sodium stannate trihydrate in R-3 / r2SCAN+rVV10 / rigidity modulus: 24 GPa / E-modulus: 59 GPa
PdZn3Mg3O8 in R-3m / r²SCAN / net magnetization: 0.0 Bohr magnetons per atom
KAc2AsTe2 in P-3m1 / r2SCAN+rVV10 / volumetric mass density: 6.02 g/cm3 / ΔE vs. competing phases: 17 meV atom⁻¹ / crystal binding energy relative to isolated atoms: 4.52 eV atom⁻¹
Mo5N6 in P63/mcm, (11-20) surface, slab: large / learned potential, on a structure that it relaxed and DFT didn't / H adsorption energy from a machine-learned potential (geometry optimized with that potential, not DFT): -0.81 eV / N adsorption energy from a machine-learned potential (geometry optimized with that potential, not DFT): -0.26 eV / ΔΔE_ads(H − N) with both relaxation and energies from a machine-learning interatomic potential and no DFT relaxation: -0.54 eV
In6Sr2BaO12 in P-6 / the study of doping limits (r2SCAN, against HSE06's band edges) / n-type Fermi-level pinning position below the conduction band edge: 1.00 eV / p-type pinning energy relative to the VBM: 1.58 eV
Pt2Br3F5 in P2/c / r2SCAN+rVV10 / volumetric mass density: 6.61 g/cm3 / ΔE vs. competing phases: 24 meV atom⁻¹ / crystal binding energy relative to isolated atoms: 3.13 eV atom⁻¹
Sc2Mg3GeS4 in C2/m / HSE06 / calculated minimum direct band gap: 0.75 eV / calculated electronic band gap Eg with SOC included: 0.74 eV
Be3TaN3 in P63/mmc / r²SCAN / bulk elastic modulus: 264 GPa